Calculated properties

r2SCAN gives Cu2Sc2Sn (P4/mbm, no. 127) a mean interband ε2 from 800 to 2500 nm of 31.

r2SCAN predicts that AgSr6Zn5 (Cmmm, no. 65) has a mean Bader basin volume (Sr) of 22.0 Å³, a mean Bader basin volume (Ag) of 38.6 Å³ and a mean Bader basin volume (Zn) of 36.3 Å³.

r²SCAN+rVV10 gives CuH12N2O6Sn (P-1, no. 2) an elastic constant (C45) of 1.6 GPa, an elastic constant (C46) of 1.9 GPa and an elastic constant (C56) of -1.8 GPa.

r2SCAN predicts that ScCoCu (Imma) has a magnetisation of 0.24 T and a spin polarisation at Fermi level of 9 %.

r²SCAN+U gives Tl2Np3TeO12 (P-1) a nearest neighbours (Np–O) of 1.89 Å, a nearest neighbours (Te–O) of 1.91 Å and a nearest neighbours (Tl–O) of 2.65 Å.

r²SCAN+rVV10 predicts that C18H12B2O4 (P2_12_12, no. 18) has a field gradient Vzz (B) of 2.67 ×10²¹ V/m², a field gradient's asymmetry (B) of 0.85, a quadrupole coupling size (B) of 2.62 MHz and a highest NQR line (B) of 1.46 MHz.

r2SCAN gives Ba(O2)3 (Pbca) a magnetisation of 0.21 T and a spin polarisation at Fermi level of -100 %.

r2SCAN gives BaRhZn3 (C2/m, no. 12) a unscreened plasma energy of free electrons of 3.43 eV, a least unscreened plasma energy over polarisations of 2.30 eV, a lowest plasmon of 10.15 eV, a plasmonic quality −ε1/ε2 at 633 nm of 0.35, a sunlight absorbed by an opaque piece of 39 % and a daylight through a 10 nm film of 33 %.

r²SCAN shifted to the HSE06 gap gives CaHgO4Pb (P2/m, no. 10) a computed onset above band gap of 0.72 eV, an onset of direct absorption at 10 per μm of 2.68 eV, a direct absorption at 589 nm of 0.65 per μm and an efficiency of an ideal solar cell 0.5 μm thick by direct absorption of 13.3 %.

r2SCAN predicts that AuIrS2 (C2/c, no. 15) has a field gradient Vzz (S) of 3.51 ×10²¹ V/m², a field gradient's asymmetry (S) of 0.63, a quadrupole coupling size (S) of 5.89 MHz and a highest NQR line (S) of 3.13 MHz.

r2SCAN predicts that Cu2Pt7 (P-31m, no. 162) has a states at the Fermi level of 0.91 per eV per atom.

r2SCAN gives Ti3Ni2Rh (P4/mmm) a wavelength (dip in reflectance) of 600 nm and a reflectance (dip in reflectance) of 36 %.

r2SCAN predicts that Ag2Al2Ga4Mg3 (P-3m1, no. 164) has an interband ε2 (0.5 eV) of 56, an interband ε2 (0.75 eV) of 41, an interband ε2 (1 eV) of 39, an interband ε2 (1.25 eV) of 35, an interband ε2 (1.5 eV) of 37 and an interband ε2 (2 eV) of 38.

r2SCAN predicts that RhSrZn3 (P4/nmm, no. 129) has a plasma frequency of 4.23 eV, a rms Fermi velocity of 5.76 ×10⁵ m/s, a resistivity times mean free path of 16.7 ×10⁻¹⁶ Ω m², a lowest plasma frequency of 4.04 eV, a highest plasma frequency of 4.32 eV and a resistivity times mean free path along best axis of 16.3 ×10⁻¹⁶ Ω m².

r2SCAN predicts that Mg8Y3 (R-3m, no. 166) has a colour CIELAB (L*) of 81, a colour CIELAB (a*) of 0.00, a colour CIELAB (b*) of 2 and a colour CIELAB (C*) of 2.

r2SCAN predicts that Mn2V13 (P-1, no. 2) has a log moment slope with log volume of 22.0 and a hydrostatic bulk modulus of 151 GPa.

r2SCAN predicts that CaRh2Sn4 (Pnma) has a states at Fermi level with spin-orbit coupling of 0.30 per eV per atom.

r²SCAN+U+rVV10 predicts that VCl3·6H2O (P2_1/c, no. 14) has a hole mass (at 8° from the normal to the bc plane) of 8.0 m_e, a hole mass (at 8° from c) of 12 m_e and a hole mass (along b) of 19 m_e.

r2SCAN gives the 193Ir Mössbauer resonance in IrRuVZn (F-43m, no. 216) an isomer shift against Ir metal (Ir) of 0.37 mm/s and a quadrupole splitting (Ir) of 0.00 mm/s.

r2SCAN gives Ag3AlAu4 (P4/mmm, no. 123) a mean Bader charge (Ag) of 0.21 e, a mean Bader charge (Au) of -0.66 e and a mean Bader charge (Al) of 2.00 e.

r2SCAN predicts that Nb2RuB2 (P4/mbm) has a computed band gap of 0.00 eV.

r2SCAN predicts that AgPd4Zn5 (P4/mmm, no. 123) has a plasma frequency of 6.98 eV, a rms Fermi velocity of 10.4 ×10⁵ m/s, a resistivity times mean free path of 11.3 ×10⁻¹⁶ Ω m², a lowest plasma frequency of 6.24 eV, a highest plasma frequency of 8.27 eV and a resistivity times mean free path along best axis of 9.19 ×10⁻¹⁶ Ω m².

r2SCAN gives Ca2Ir3 (Immm, no. 71) a nearest neighbours (Ir–Ir) of 2.44 Å and a nearest neighbours (Ca–Ir) of 3.04 Å.

r2SCAN predicts that AgAl11Mg17 (Cm, no. 8) has an energy of formation of -0.03 eV per atom.

r²SCAN+rVV10 gives CeK4La3Te8 (R-3m, no. 166) an electrons per atom (filled shells, K 3p) of 6.0, a band centre from the valence band top (filled shells, K 3p) of -14.13 eV, an electrons per atom (filled shells, La 5d) of 1.8, an electrons per atom (filled shells, La 4f) of 0.2, a band centre from the valence band top (filled shells, La 4f) of -1.47 eV and an electrons per atom (filled shells, Ce 5d) of 1.8.

r²SCAN+U predicts that AgCoF4 (Cmmm, no. 65) has an electron mass (along a) of 2.1 m_e and an electron mass (along c) of 16 m_e.

r2SCAN predicts that BaCaZr2O6 (P4/mmm) has a mean electron mass of 0.57 electron masses.

r²SCAN+rVV10 gives Cl6CuRbRh (C2, no. 5) an effective density of valence states at 300 K of 2.9e+20 per cm³, a distance to the next valence band of its spin of 0.15 eV and a distance to the valence top of the other spin of 0.17 eV.

r2SCAN gives Mg3ScZn4 (I4/mmm, no. 139) a states at the Fermi level per eV per atom of its element (Sc 3d) of 1.02 and a states at the Fermi level per eV per atom of its element (Zn 3d) of 0.006.

r2SCAN gives F9HgNa2Rb3 (P-3m1, no. 164) a states at the Fermi level per eV per atom of its element (Hg 5d) of 0.96 and a states at the Fermi level per eV per atom of its element (F 2p) of 0.83.

r2SCAN predicts that the 119Sn Mössbauer resonance in InSn3 (I4/mmm, no. 139) has a mean isomer shift against CaSnO3 or SnO2 of 2.91 mm/s.

r²SCAN+rVV10 predicts that C13H14O5 (P21) has an elastic constant (C44) of 10.6 GPa, an elastic constant (C55) of 5.2 GPa, an elastic constant (C66) of 7.0 GPa, an elastic constant (C15) of 3.4 GPa, an elastic constant (C25) of -2.2 GPa and an elastic constant (C35) of -1.2 GPa.